tetragonal ScNbCoRu (P4mm, tetragonal); r²SCAN; volume per atom: 15.7 Å³ per atom